First-principles data

Formula & Case & Method & Minimum Mg–Si interatomic distance in charge state +2 [Å] & Minimum Mg–Si interatomic distance in charge state +1 [Å] \\
\hline
zinc-blende GeSi & Mg at an interstitial site & HSE06 & 2.53 & 2.53 \\